crystal & symmetry & system & theory & density of states N(E) averaged over approximately EF ± 0.2 eV [states/eV per atom] & maximum spin magnetic moment on a single atom [Bohr magnetons] \\
\hline
(110)-oriented Heusler TiCo2Al surface & Fm-3m, No. 225 & 6.1 Å film & WC & 0.859 & 0.000 \\